Calculated properties

We ran PET-OMAD-S (machine-learned potential) on Ag₂S₂Zn in #14 and found that its GH is 10.17 GPa, its Hill Young's modulus EH is 29.21 GPa, its Poisson's ratio from the Hill-averaged bulk and shear moduli is 0.436, its aggregate compressional wave velocity VP is 3.805 km/s, its isotropic aggregate VS is 1.279 km/s and its θD from elastic constants is 164.0 K. When ordered VTe₀.₇₅Se₁.₂₅ in #6 is calculated with SevenNet-l3i5 (machine-learned potential), the atomic volume is 23 Å³/atom. We ran DFT-r2SCAN on AlCr₂LuO₆ in #146 and found that its formation energy from the elements is -2.9 eV per atom. We ran r²SCAN+D3(BJ) on 3R-gallium(II) selenide and found that its conduction-band effective mass is 0.14 m₀. In the lab, GaSe (phase not stated) shows an electron mass of 0.5 m_e (in the basal plane). We ran DFT-r2SCAN on AgAu₅HgPd₂ in #2 (ordered, space group P-1, 0% unlike pairs) and found that its atomic volume is 17 Å³/atom. When CuFe₂PdTe₈ in #12 is calculated with GAM (remark: doubtful: it includes the strain energy of another functional's geometry), the formation energy from the elements is 0.3 eV per atom. When Co₄P₄SSe₃ in #146 (+1% biaxial strain parallel to (11-20)) is calculated with SCAN0, the calculated Eg is 2.7 eV. When CuCN in P6mm (+2.4% biaxial strain in the (11-20) plane, other dimensions held) is calculated with DFT-PBEsol, the calculated Eg is 1.0 eV. We ran DFT-PBEsol on Ag₄CuIn₃ in #156 (+1.6% biaxial (11-20) strain at constant perpendicular cell length) and found that its calculated Eg is 0.0 eV. When LaPd6As in P4/mmm is calculated with OFR2, the formation energy from the elements is -0.4 eV per atom. When Ba₂CdF₂Se₂ in #115 ([100], [001] shear strain component = +3.6%) is calculated with DFT-HSE06, the calculated Eg is 2.9 eV. When Cd₂CsNa₂O₄Rb in #5 (+2.4% biaxial strain parallel to (001)) is calculated with DFT-r2SCAN, the lattice constant a is 7.440 angstrom, the unit cell dimension b is 10.54 angstrom, the c-axis lattice parameter is 6.107 angstrom, the calculated density is 4.817 g/cm3, the ⟨dNN⟩ is 2.421 angstrom and the d_min(Cd–first shell) is 2.235 angstrom. We ran TM on Cs₃FeO₄ in #139 and found that its maximum local spin moment is 2.984 μB. We ran GW (G₀W₀@r²SCAN) on AgGaMgTe₃ in #8 and found that its calculated Eg is 1.2 eV. When pyrite-type platinum diphosphide in #205 is calculated with DFT-PBEsol, the GH is 125.0 GPa, the Hill Young's modulus EH is 309.5 GPa, the C11 is 430.5 GPa, the C12 is 79.75 GPa and the C44 is 99.43 GPa. We ran PET-OMat-S (machine-learned potential) on FeNbO₃ in #148 (remark: without LO-TO splitting) and found that its highest Γ-point phonon frequency is 626 cm⁻¹. We ran OFR2 on Mo₃Ta₃W₂ in #71 (under uniaxial strain of +1.6% in the [010] direction) and found that its mean density of states in a window of roughly ±0.2 eV centred on EF is 0.477 states/eV per atom. When Co₄Ir₃Ru in #47 is calculated with DFT-r2SCAN, the net spin moment is 0.8 μB per atom. When AlCl₄F₄K₂Sc in #139 is calculated with DFT-r2SCAN, the calculated smallest direct gap is 4.889 eV. When NiPtSi₂ in #31 is calculated with BEEF-vdW, the atomic volume is 14 Å³/atom. We ran DFT-r2SCAN on La4Ni4Ge2AsP in Imm2 (+0.8% uniaxial strain along [010]) and found that its lattice constant a is 4.097 angstrom, its unit cell dimension b is 16.94 angstrom, its c-axis lattice parameter is 7.125 angstrom, its calculated density is 6.996 g/cm3, its ⟨dNN⟩ is 2.603 angstrom and its d_min(P–first shell) is 2.288 angstrom. We ran PET-OMat-S (machine-learned potential) on Co₆NbTi₅ in #65 and found that its atomic volume is 14 Å³/atom. When Ga₂Ti₅Zn in #139 is calculated with BEEF-vdW, the mean density of states in a window of roughly ±0.2 eV centred on EF is 0.966 states/eV per atom. We ran DFT-HSE06 on CrH₆Na₃ in #12 (-1.5% biaxial (001) strain at constant perpendicular cell length) and found that its maximum local spin moment is 2.980 μB, its median optical transition energy is 7.885 eV, its ΔE vs. the undeformed cell is 1.472 meV/atom and its average in-plane stress (tensile positive) is -1.249 GPa.